Computed values

Compound & Space group & Case & Functional & Remark & Surface energy [J/m2] \\
\hline
PaN & Fm-3m & (111) surface & GGA-PBEsol & - & 2.47 \\
tetragonal Mg$_{4}$Te$_{3}$Se(100) surface & P$\bar{4}$m2 & - & r²SCAN & - & 0.40 \\
cubic Zn$_{2}$V$_{3}$N(211) surface & P4$_{1}$32 & - & r²SCAN & - & 2.63 \\
trigonal Cd$_{3}$Te$_{2}$Se(10$\bar{1}$0) surface & P3m1 & - & r2SCAN+rVV10 & - & 0.51 \\
orthorhombic PbLiCl$_{3}$(021) surface & Cmcm & - & r2SCAN+rVV10 & - & 0.38 \\
rhombohedral calcium cyanate (CaC$_{2}$O$_{2}$N$_{2}$) & R3c & (11$\bar{2}$0) facet & r²SCAN & - & 0.88 \\
ZnBeSi2N4 & Pc & (012) surface & r²SCAN & - & 2.29 \\
rhombohedral BiRh$_{3}$Mg$_{3}$(32$\bar{5}$1) surface & R$\bar{3}$m & - & r²SCAN & - & 1.27 \\
orthorhombic Rh$_{5}$BaP$_{3}$(113) surface & Cmcm & - & r²SCAN & - & 1.33 \\
orthorhombic ZnCd$_{2}$S$_{3}$(100) surface & Imm2 & - & r²SCAN & - & 0.46 \\
triclinic Ga$_{2}$Si$_{2}$O$_{7}$(010) surface & P$\bar{1}$ & - & r²SCAN & - & 0.51 \\
tetragonal TaHf$_{2}$Ge$_{2}$(221) surface & P4/mbm & - & r²SCAN & - & 2.07 \\
cubic Zn$_{2}$Ti$_{3}$O(110) surface & P4$_{1}$32 & - & r²SCAN & - & 2.05 \\
Rb2Mg3H8 & R-3m & (02-21) surface & r²SCAN & perhaps lowered by a distortion & 0.33 \\
monoclinic C$_{6}$H$_{14}$N$_{4}$(11$\bar{1}$) surface & P2$_{1}$/c & - & r2SCAN+rVV10 & - & 0.23 \\
orthorhombic Tl$_{4}$SI$_{2}$(111) surface & Pbam & - & r2SCAN+rVV10 & - & 0.24 \\
monoclinic Fe$_{4}$Mn$_{2}$BaO$_{11}$(001) surface & Cc & - & r2SCAN+U & may be polar & 1.03 \\
Co2Si3 & Pcca & (012) surface, no spin & r²SCAN & - & 1.14 \\
orthorhombic CuBSeS(012) surface & I2$_{1}$2$_{1}$2$_{1}$ & - & r²SCAN & - & 0.40 \\
tetragonal BeTa$_{2}$(112) surface & I4/mcm & - & r²SCAN & - & 3.03 \\
orthorhombic C4AF (Ca$_{2}$FeAlO$_{5}$) & Ima2 & (110) facet & r²SCAN & may be polar & 1.37 \\
tetragonal Zr$_{21}$S$_{8}$(210) surface & I4/m & - & r²SCAN & - & 1.63 \\
monoclinic FeMnSi$_{2}$(210) surface & P2$_{1}$ & - & r²SCAN & - & 1.91 \\
hexagonal Hg$_{3}$Gd(10$\bar{1}$0) surface & P6$_{3}$/mmc & - & GGA-PBEsol & - & 0.67 \\